Computed values

- monoclinic ZnGaInO₄ (P2/m, monoclinic), V_Ga-Hᵢ complex, ordered cations, spin moment of 1 μB in the -1 charge state and 0 μB in the -2 charge state: HISS (remark: one charge is never the lowest (negative U); this method missed its lab check) (-1/-2) level relative to the valence band maximum 1.81 eV, (-1/-2) level's depth below the conduction band minimum 2.23 eV
- Si-I, Au_Si-Sb_Si complex, spin state with total moment 2 μB for defect charge 0 and 1 μB for defect charge -1: HISS (remark: the spin is unsure; this method missed its lab check) (0/-1) level relative to the valence band maximum 0.96 eV, (0/-1) level's depth below the conduction band minimum 0.46 eV
- Ga substituting for Sn in free-standing monolayer 1T-SnSe₂: HSE06 hybrid DFT (remark: the defect holds the carrier little better than the perfect sheet does; such values missed their lab check) (+2/+1) level relative to the valence band maximum 0.11 eV, (+2/+1) level's depth below the conduction band minimum 1.41 eV, absolute (+2/+1) transition level (vacuum level = 0) -6.47 eV
- B-Nb2O5 (C2/c), C on Nb's site: DD-RSH-CAM (remark: this method missed its lab check) (+3/-1) level relative to the valence band maximum 2.44 eV, (+3/-1) level's depth below the conduction band minimum 2.52 eV
- baddeleyite-type HfO₂, point defect Pd_Hf, spin state with total moment 1 μB for defect charge -3 and 0 μB for defect charge -4: HSE06 hybrid DFT (remark: it has rearranged away from the named sites) (-3/-4) level relative to the valence band maximum 4.81 eV, (-3/-4) level's depth below the conduction band minimum 0.91 eV
- alpha-Si3N4 (P31c), In on Si's site, on the 6c site with 4 N neighbours at a mean 1.74 Å: DD-RSH-CAM (remark: the carriers may be the host's own; a charge may not be stable; this method missed its lab check) (-1/-3) level relative to the valence band maximum 6.51 eV, (-1/-3) level's depth below the conduction band minimum 0.74 eV
- Ir interstitial in a-Si₃N₄, averaged over the lowest-energy site in each cell: DD-PBE0 on r2SCAN geometries (remark: not checked against measurements; a learned potential made the glass; the guest binds to a flaw of the glass in some cells; charge or spin leaves the guest in some cells; an electronic state is unsure) (+3/+2) level relative to the valence band maximum 1.04 eV
- intralayer Pd interstitial in free-standing monolayer 2H-WSe₂: rev-vdW-DF2 (remark: the same atoms are lower as another defect; such values missed their lab check) (+2/+1) level relative to the valence band maximum -0.44 eV, (+2/+1) level's depth below the conduction band minimum 2.04 eV, absolute (+2/+1) transition level (vacuum level = 0) -5.76 eV, (+1/0) level relative to the valence band maximum 0.23 eV, (+1/0) level's depth below the conduction band minimum 1.37 eV, absolute (+1/0) transition level (vacuum level = 0) -5.08 eV
- tetragonal TiBaO₃, point defect Na_Ti: HSE06 hybrid DFT (remark: the perfect host is probably unstable at 0 K; the host's gap is unsure) (0/-3) level relative to the valence band maximum 0.52 eV, (0/-3) level's depth below the conduction band minimum 2.85 eV
- AlSb (F-43m), Si on Sb's site: HSE06 + a hydrogenic model with r2SCAN's band mass (remark: spin-orbit coupling matters here, and is left out; not checked against measurements) (0/-1) level relative to the valence band maximum 0.06 eV, (0/-1) level's depth below the conduction band minimum 1.70 eV
- cubic BN (F4̄3m, cubic), point defect O_N, spin state with total moment 1 μB for defect charge 0 and 0 μB for defect charge -1: HISS (remark: one charge is never the lowest (negative U); this method missed its lab check) (0/-1) level relative to the valence band maximum 5.88 eV, (0/-1) level's depth below the conduction band minimum 0.78 eV
- alpha-Ge, point defect Se_Ge, spin state with total moment 1 μB for defect charge +1 and 0 μB for defect charge 0: HISS (remark: this method missed its lab check) (+1/0) level relative to the valence band maximum 0.82 eV, (+1/0) level's depth below the conduction band minimum 0.24 eV [measured: Ge (Fd-3m): defect level below the conduction band = 0.28 eV (for Se, 300 K, donor)]